B$_{12}$BeC$_2$ (R$\bar{3}$m, rhombohedral); DFT (r2SCAN); shear modulus 180 GPa; Young's modulus of elasticity 428 GPa
BaKP (P$\bar{6}$2m, hexagonal); DFT (r2SCAN); shear modulus 14 GPa; Young's modulus of elasticity 37 GPa
NaYMgWO6 (P21); DFT (r2SCAN); shear modulus 78 GPa; Young's modulus of elasticity 197 GPa
As$_2$Mg$_5$O$_{10}$ (P$\bar{1}$, triclinic), spin-restricted; r2SCAN+U+rVV10; shear modulus 32.2 GPa; Young's modulus of elasticity 80.2 GPa
Ag$_4$Ge$_2$HgS$_7$ (Cc, monoclinic); DFT (r2SCAN); shear modulus 14 GPa; Young's modulus of elasticity 39 GPa
cubic O$_7$V$_2$Zr (Pa$\bar{3}$, cubic); r2SCAN+U; shear modulus 32 GPa; Young's modulus of elasticity 84 GPa
B$_4$Ba$_2$Ir$_5$ (Fmmm, orthorhombic); DFT (r2SCAN); shear modulus 100 GPa; Young's modulus of elasticity 252 GPa
Ge$_2$HfZn (P4/nmm, tetragonal); DFT (r2SCAN); shear modulus 72 GPa; Young's modulus of elasticity 178 GPa
BaO$_{12}$Sc$_2$Se$_4$ (P$\bar{1}$, triclinic); r2SCAN+rVV10; shear modulus 24 GPa; Young's modulus of elasticity 62 GPa
anti-Ruddlesden-Popper Sr4P2O (I4/mmm); r2SCAN+rVV10; shear modulus 38 GPa; Young's modulus of elasticity 93 GPa
orthorhombic O$_4$PV (Cmcm, orthorhombic); r2SCAN+U; shear modulus 69 GPa; Young's modulus of elasticity 173 GPa
FeMoO4 (P-1); DFT (r2SCAN); shear modulus 32 GPa; Young's modulus of elasticity 85 GPa
AgHf$_4$Ir (P4/mmm, tetragonal); DFT (r2SCAN); shear modulus 61 GPa; Young's modulus of elasticity 160 GPa
sulvanite (Cu$_3$S$_4$V); r2SCAN+rVV10; shear modulus 29 GPa; Young's modulus of elasticity 72 GPa
H$_3$NiTa (Cmcm, orthorhombic); DFT (r2SCAN); shear modulus 66 GPa; Young's modulus of elasticity 178 GPa
Ga$_2$N$_2$TaZr$_3$ (P3m1, trigonal); DFT (r2SCAN); shear modulus 91 GPa; Young's modulus of elasticity 230 GPa
filled skutterudite Fe$_4$LaP$_{12}$; DFT (r2SCAN); shear modulus 130 GPa; Young's modulus of elasticity 309 GPa
Ag2SnSe2S (Cmc21); r2SCAN+rVV10; shear modulus 11 GPa; Young's modulus of elasticity 31 GPa
Na3Sc(BO3)2 (P21/c); DFT (r2SCAN); shear modulus 37 GPa; Young's modulus of elasticity 97 GPa
Na8As2Te (R-3m); DFT (r2SCAN); shear modulus 15 GPa; Young's modulus of elasticity 36 GPa
CaSn$_4$Te$_5$ (R$\bar{3}$m, rhombohedral); r2SCAN+rVV10; shear modulus 29 GPa; Young's modulus of elasticity 72 GPa
Ba$_2$Cu$_2$F$_{12}$Nb (P$\bar{1}$, triclinic); r2SCAN+U; shear modulus 20 GPa; Young's modulus of elasticity 53 GPa
chalcopyrite As$_2$MgSn; DFT (r2SCAN); shear modulus 25 GPa; Young's modulus of elasticity 64.9 GPa
Al$_2$O$_7$V$_2$ (C2/c, monoclinic); r2SCAN+U; shear modulus 56 GPa; Young's modulus of elasticity 148 GPa
Ga$_2$Mn$_5$Si (I4/mmm, tetragonal); DFT (r2SCAN); shear modulus 85 GPa; Young's modulus of elasticity 209 GPa
δ′-NTi$_2$; DFT (r2SCAN); shear modulus 115 GPa; Young's modulus of elasticity 287 GPa
IrRu (P$\bar{6}$m2, hexagonal); DFT (r2SCAN); shear modulus 176.1 GPa; Young's modulus of elasticity 455 GPa
cubic K2LiAlF6 (Fm-3m); DFT (r2SCAN); shear modulus 32 GPa; Young's modulus of elasticity 80 GPa
NbSi$_2$Ti$_2$ (P4/mbm, tetragonal); DFT (r2SCAN); shear modulus 110 GPa; Young's modulus of elasticity 270 GPa
HfMn$_3$ (P3m1, trigonal); DFT (r2SCAN); shear modulus 83 GPa; Young's modulus of elasticity 187 GPa
NiO$_4$S (Cmcm, orthorhombic); r2SCAN+U; shear modulus 59 GPa; Young's modulus of elasticity 146 GPa
ilmenite-type NaNbO$_3$ (R$\bar{3}$, rhombohedral); DFT (r2SCAN); shear modulus 44 GPa; Young's modulus of elasticity 112 GPa